Simulation summary

formula & space group & system & method & theoretical direct band gap [eV] \\
\hline
C28H14S2 & P-1 & - & DD-RSH-CAM & 2.980 \\
PbHOBr & P6₃mc & - & HSE12 & 4.281 \\
C₁₆H₈F₆O₆S₂ & P1̄ & pressure: 3 GPa & RS-DDH & 3.869 \\
ZnAl₄P₄S & R3m & - & MVS & 3.038 \\
C4H8N2O2S & P-1 & - & evGW@r2SCAN & 5.895 \\
CaMn₂O₈ & P3̄m1 & - & LAK & 1.937 \\
ScAgCr2O8 & I-4m2 & at 4 GPa & mBJ & 0.847 \\
Cd4SnSiO8 & P2/m & - & HSE06@PBE & 2.264 \\